BaAu2Ga2 (#139), Ag_{Au}, substituted fraction x = 1/10 | r2SCAN+SOC (remark: doubtful: it includes the strain energy of another functional's geometry) | substitutional energy: 0.92 eV
Nb5Si3 (#193), W_{Si}, substituted fraction x = 1/12 | DFT (PBEsol) | substitutional energy: 3.06 eV
ZrGaSe (P4/nmm), P substituting for Se, 1 in 8 | DFT-LDA (remark: doubtful: it includes the strain energy of another functional's geometry) | substitutional energy: 0.62 eV
CaSc2In3 (#123), Ba_{Ca}, substituted fraction x = 1/4 | PET-MAD-S 1.6 (machine-learned potential) | substitutional energy: 0.21 eV
CuAu-ordered CuInS2, Ge_{In}, substituted fraction x = 1/8 | r2SCAN+rVV10 | substitutional energy: 1.81 eV
ZnGa3Al12 (#123), Ge_{Al} (site 3 of 5), substituted fraction x = 1/24 | HSE06 hybrid DFT | substitutional energy: 0.53 eV
cubic Y2O3 (Ia-3), Cd substituting for Y (site 1 of 2), 1 in 16 | r2SCAN meta-GGA | substitutional energy: 8.54 eV
La3BiO7 (#63), Ca_{La} (7-fold site), substituted fraction x = 1/12 | DFT (PBEsol) | substitutional energy: 3.44 eV
Mg4La5Ag (#123), Cu_{Ag}, substituted fraction x = 1/4 | PET-OMat-S (machine-learned potential) | substitutional energy: 0.37 eV
Ti3Cu4In (#123), Zn_{In}, substituted fraction x = 1/4 | DFT (PBEsol) | substitutional energy: -0.06 eV
Sc5CSe4 (#87), Br_{Se}, substituted fraction x = 1/12 | DFT-LDA (remark: doubtful: it includes the strain energy of another functional's geometry) | substitutional energy: 0.85 eV
Ni2Si (#189), In_{Si} (11-fold site), substituted fraction x = 1/9 | HSE06 hybrid DFT (remark: doubtful: it relaxed to a cell whose proportions differ from the given one's by over 8%) | substitutional energy: 1.82 eV